First-principles data

- Al₂CuZnAg₄ (Cmmm), constrained to the Pd₄ZnCuAl₂ lattice: DFT (r2SCAN) lowest optical phonon at the zone centre (negative if imaginary) -64.54 cm⁻¹
- ordered SrZn₀.₅Cd₀.₅OS (Cm): SevenNet-0 (machine-learned potential) lowest optical phonon at the zone centre (negative if imaginary) 57.74 cm⁻¹
- Ag₃Au₄ (I4/mmm): EAM (force field) lowest optical phonon at the zone centre (negative if imaginary) 33.82 cm⁻¹
- RbAgMgCl4 (I4mm): DFT (r2SCAN) lowest optical phonon at the zone centre (negative if imaginary) -65.05 cm⁻¹, mean electronic relative permittivity 2.861, long-wavelength refractive index (mean over directions) 1.692, birefringence (extraordinary less ordinary index) 0.019
- La2NiSb (Amm2): DFT (r2SCAN) lowest optical phonon at the zone centre (negative if imaginary) 44.39 cm⁻¹
- alpha-WC, +2.25% shear deformation between [0001] and [112̄0]: MACE-MPA-0 (machine-learned potential) lowest optical phonon at the zone centre (negative if imaginary) 572.2 cm⁻¹
- PdFeMn₂ (Pmm2), pressure: 4 GPa: hybrid DFT (HSE06) (remark: doubtful: the cells may be in different spin or electronic states, so their differences needn't come from the stated change) lowest optical phonon at the zone centre (negative if imaginary) -160.5 cm⁻¹
- GaAl₃InCuO₈ (R3m), under biaxial strain of -1.5% in the (0001) plane, other dimensions fixed: DFT (r2SCAN) lowest optical phonon at the zone centre (negative if imaginary) 96.51 cm⁻¹
- NbAs₂ (C2/m): optPBE-vdW lowest optical phonon at the zone centre (negative if imaginary) 125.5 cm⁻¹
- Zr₂C (P3̄m1): DFT (r2SCAN) lowest optical phonon at the zone centre (negative if imaginary) 173.1 cm⁻¹
- IrBaF₆ (R3̄m), (112̄0)-plane biaxial strain: -0.75%: DFT (r2SCAN) (remark: doubtful: the cells may be in different spin or electronic states, so their differences needn't come from the stated change) lowest optical phonon at the zone centre (negative if imaginary) -49.66 cm⁻¹
- Zn₃LiPd₂Y₆ (I4mm), constrained to the Y₆Pd₂LiAg₃ lattice: DFT (r2SCAN) lowest optical phonon at the zone centre (negative if imaginary) 47.33 cm⁻¹